DFT results

[PBEsol] tetragonal Sn2Ag6Ca (#123) (remark: without LO-TO splitting): top zone-centre optical mode = 188 cm^-1
[HSE06] Ba2SrTa2O8 (R-3m): calculated minimum vertical band gap = 5.939 eV
[PBEsol] BaAuP (I-4m2): atomic volume = 24.8 Å³ per atom
[MACE-MPA-0 (machine-learned potential)] rhombohedral ZnAu2PdY4 (#166): elastic constant C44 = 30.89 GPa, νH = 0.314, isotropic aggregate VP = 3.747 km s⁻¹, transverse elastic wave velocity in the polycrystal = 1.949 km s⁻¹, Debye temperature (elastic) = 228.3 K